Calculated properties

With harmonic transition-state theory on RPBE//rev-vdW-DF2, we obtain for the reaction CH3CH* + O* → CH2CH* + OH* on the Rh(100) surface (remark: a lower path, on which other bonds change too, may exist) a log10 of the forward rate constant in s⁻¹ at 200 °C, per site at unit coverages of 1.5, a log10 of the forward rate constant in s⁻¹ at 300 °C, per site at unit coverages of 3.4, a log10 of the forward rate constant in s⁻¹ at 400 °C, per site at unit coverages of 4.7 and a lg(k_rev/s⁻¹) at 300 °C, site-normalised, unit coverages of 2.1.

Calculations on a C atom (in C12H10Co2O6; bonded to H, C and 2 Co) of reacted dicobalt hexacarbonyl tert-butylacetylene (rearranged) on adsorbate-free Al (111) facet (adsorbed at an areal density of 0.91/nm²) with r2SCAN ΔSCF on r2SCAN+rVV10 geometries (remark: not checked against measurements; other products may be lower) yield an initial-state part of the C 1s shift (relative to C bonded to H, C and 2 Co in gaseous CCTBA, after adding the adsorbate-free surface's work function) of -0.23 eV.

With optB88-vdW//rev-vdW-DF2, we obtain for atomic O adsorbed on Ru(0001) precovered with 1.3 hfac per nm² (1.59 nm² cell, hfac: hexafluoroacetylacetonate) (remark: the same calculation in rev-vdW-DF2 missed its lab check on clean surfaces) a ΔE_form (ref. H2O(g) and H2(g)) of -0.76 eV.

With r2SCAN ΔSCF on r2SCAN+rVV10 geometries, we obtain for a C atom (bonded to 2 O and C, and to C of the surface) of intact adsorbed acetic acid on clean, symmetrically dimerized (2×1) diamond(100) surface (adsorbed at an areal density of 0.99/nm²) (remark: a lower magnetic state wasn't used; at best metastable, as a reacted form is lower) a binding energy Eb of the carbon 1s level with respect to the vacuum level of the surface without adsorbates (calibrated to one measured line) of 293.02 eV, a C 1s CLS relative to the substrate component of 2.06 eV, an initial-state contribution to the C 1s core-level shift relative to the substrate peak of 1.43 eV and a final-state (screening) contribution to the C 1s binding energy shift from the substrate line of 0.63 eV.

With HISS, we obtain for a V_O–NH complex near the o-Hf0.5Zr0.5O2(100)/a-SiO2 interface (0.3 Å from interface 1, on the orthorhombic Hf0.5Zr0.5O2 side) (remark: one site in one model; the same calculation in HSE06 missed its lab check) an ε(0/-1) above the valence band of orthorhombic-phase Hf0.5Zr0.5O2 of 6.07 eV.

Calculations on a Si atom (bonded to 4 C at 1.84 to 1.88 Å; bonded to the added C; 5.8 Å into the 4H-SiC from the interface at the Si face (0001) of 4H-SiC) at interstitial C (charge +1; spin moment 1 μB; 6.8 Å into the 4H-SiC from the interface at the Si face (0001) of 4H-SiC) in a stack of SiO2 on the polar faces of 4H-SiC with r2SCAN ΔSCF on HSE06 geometries (remark: atoms' shifts narrowly missed their lab check; one small model of the interface; the mean of any spin-split line; the frozen core made Si's shifts 12% too large in test molecules) yield a Si 2p binding energy shift with respect to the average in the interior of defect-free 4H-SiC of 0.46 eV.

Calculations on the transition state in the aqueous oxidation of the Si-Si bond of Si(SiH3)3-SiH3 (a cluster model of silicon) by H2O2 with HCl (3 further explicit waters, etchant at 1 mol/L, its parts already together, one-step oxidation; at this point: 2 Si-O bonds form, Si-Si breaks, O-O breaks and 2 H transfers) with B3LYP-D4/C-PCM yield a r(Si–Si_leaving) of 2.424 angstrom, an absolute value of the imaginary frequency of 435 cm^-1, a length of the partially formed Si-O bond of 2.666 angstrom and a forming bond–leaving group bond angle of 44 degrees.

Calculations on NiAl (space group Pm-3m) (under a constant hydrostatic tension of 2 GPa, in tension along [100], other stresses relaxed, stress and strain counted from the hydrostatic state) with r²SCAN yield an enthalpy change ΔH at a tensile strain of 30% of 177.7 meV per atom, an enthalpy change ΔH at a tensile strain of 32.5% of 209.1 meV per atom, an enthalpy change ΔH at a tensile strain of 35% of 245.3 meV per atom and an enthalpy change ΔH at a tensile strain of 37.5% of 286.1 meV per atom.

Calculations on a surface O atom (bonded to H and 2 La, and to Al of the adsorbate; donating an H bond to O; 0.2 Å above the adsorbate-free surface's top heavy atom) beside the adsorbed product of the step O-H* + AlEt3 → O-AlEt2* + C2H6 on hydroxylated hexagonal La2O3(0001), with 10.0 OH per nm² (coverage 0.83 per nm²) with HSE06 ΔSCF on r2SCAN+rVV10 geometries (remark: its lab check passed, but had no case like this; one of several forms of this termination; the surface is metastable, as it has a lower form; the product may have lower forms; a little less sure, as it converged slowly) yield a binding energy Eb of the oxygen 1s level with respect to the vacuum level of the surface without adsorbates (calibrated to one measured line) of 535.02 eV.

Calculations on a Zn atom (with a share of the trapped electrons; neighbours O at 1.96, 1.96 and 1.97 Å; H at 1.61 Å; nearest metal Zn at 2.83 Å; 1.61 Å from the defect) at an O vacancy holding one H (charge -1; as H on metal; the missing O was bonded to 2 In and 2 Zn; nearest metals Zn at 1.5 Å, In at 1.7 Å, Zn at 2.1 Å, In at 2.5 Å and In at 3.5 Å) in amorphous In-Ga-Zn oxide (In:Ga:Zn = 2:1:3) with HSE06 on r2SCAN geometries (remark: such values missed their lab check; a learned potential made the glass; it may ionize in a larger cell; metals trap two of the electrons, and in HSE06 such forms are almost never as stable as charge +1) yield a QCC C_Q for Zn-67 of 22.0 MHz and an electric-field-gradient (EFG) asymmetry η of 0.70.

With r2SCAN ΔSCF, we obtain for C on O's site next to Mg on Hf's site in HfZrO4 (space group Pc) (polar orthorhombic phase, Hf and Zr in alternate (001) planes, charge -2, on the O site with 2 Hf at 2.04 to 2.14 Å and 1 Zr at 2.17 Å, atom: Mg with 6 O at 1.98 to 2.40 Å and 1 C at 2.21 Å, part of the defect) (remark: such values missed their lab check, which had only other elements; the frozen core may make Mg's shifts 10 to 20% too large) a Mg 2p binding energy minus that of magnesium substituting for hafnium in charge state -2 of -0.38 eV, an initial-state term of ΔEB(Mg 2p) (reference: Mg on the Hf site, defect charge -2) of -0.18 eV and a core-hole screening contribution to the Mg 2p binding-energy shift with respect to substitutional Mg_Hf with charge -2 of -0.20 eV.

With r²SCAN, we obtain for a N-on-O substitution neighboring a missing Sc atom in C-type Sc2O3 (charge +4, C1 symmetry, local vibrational mode: the 2nd highest of 5 found about its light atoms) (remark: its lab check passed, but had no case like this) a harmonic vibrational frequency of 1347 cm^-1, a harmonic vibrational frequency with the defect's ¹⁴N replaced by ¹⁵N of 1316 cm^-1 and a harmonic wavenumber after ¹⁶O → ¹⁸O isotopic substitution of one oxygen atom 1.25 Å from the defect's nitrogen of 1335 cm^-1.